[r2SCAN on HSE06 geometries] Si (silicon), carbon–tin defect pair (C_i–Sn_Si), charge -1, spin 1/2, about Cs symmetry, nucleus: Si with 1 C at 1.79 Å and 3 Si at 2.32 to 2.41 Å, 3.1 Å from the atom with the most spin (remark: probably depends on the cell's size): net spin on the atom (in its Voronoi cell) = 0.012 electrons